Calculated properties

Crystal & Space group & Case & Functional & Remark & Result \\
\hline
Ru50Ti50 as a non-crystalline solid & - & melt-quenched & GGA-PBEsol & a learned potential made the glass & typical distance from Ru to the nearest Ru 2.70 Å; typical distance from Ru to the nearest Ti 2.45 Å; typical distance from Ti to the nearest Ti 2.83 Å \\
single W atom adsorbed at an A-type, square-microfaceted step of Cu(111) & - & - & transition-state theory on RPBE with r²SCAN+rVV10's prefactor & the same calculation in r2SCAN+rVV10 missed its lab check on barriers; the adatom is metastable, as it's lower once it enters or rearranges the surface; the prefactor is assumed, and may be tenfold off; only a scale, as the barrier is under 3 kT & rate per path of descending the step by exchange (25 °C) 3.6e+11 s⁻¹; rate per path of descending the step by exchange (100 °C) 4.6e+11 s⁻¹; rate per path of descending the step by exchange (250 °C) 6e+11 s⁻¹; rate per path of descending the step by exchange (400 °C) 6.9e+11 s⁻¹ \\
ZrCl4 adsorbed on diamond(111), with one H on each top C atom & - & coverage 1.14 per nm², intact & RPBE-D3//r²SCAN+rVV10 & not checked against measurements & adsorption energy (negative if bound) -0.39 eV \\
an O vacancy with added 2 F near the interface of SiO2 on Si0.75Ge0.25(001) strained to Si & - & 1.8 Å into the amorphous SiO2 from interface 1 & HSE & one site in one model; its depth differs with its charge; not checked against measurements & binding energy (positive if bound) relative to 2 free F atoms (charge 0 before and after) 10.38 eV; binding energy (positive if bound) relative to 2 free F atoms (Fermi level at the VBM of Si0.75Ge0.25) 10.38 eV; binding energy (positive if bound) relative to 2 free F atoms (Fermi level at mid-gap of Si0.75Ge0.25) 10.38 eV; binding energy (positive if bound) relative to 2 free F atoms (Fermi level at the CBM of Si0.75Ge0.25) 10.38 eV \\
baddeleyite-type hafnium oxide & - & tantalum–barium complex (Ta_Hf–Ba_Hf), net spin 0 μB at charge -1 and 1 μB at charge -2 & HSE & such energies were too low in their lab check & vertical photoionization energy (electron release from charge -2) 1.67 eV \\
Ru36W24N40 as a non-crystalline solid & - & melt-quenched & r²SCAN on PBEsol geometries & a learned potential made the glass & rough share of the projected density of states at the Fermi level (on Ru) 66 %; rough share of the projected density of states at the Fermi level (on W) 26 %; rough share of the projected density of states at the Fermi level (on N) 8 % \\
anatase titanium dioxide & I41/amd & titanium vacancy, net spin 2 μB at charge 0 and 1 μB at charge -1, in a metastable form at charge 0 & HSE & one charge is never the lowest (negative U); such values missed their lab check & relaxation energy (charge -1, from the geometry of charge 0) 2.06 eV \\
β-gallium oxide & - & beryllium–aluminum complex (Be_Ga–Al_Ga), charge 0, at a 6-fold site of Ga and a 4-fold site of Ga, C1 symmetry & HSE06 at r²SCAN's lattice & - & mean distance from Be to 3 O neighbours (for the defect's Be) 1.619 Å; mean distance from Al to 4 O neighbours (for the defect's Al) 1.911 Å \\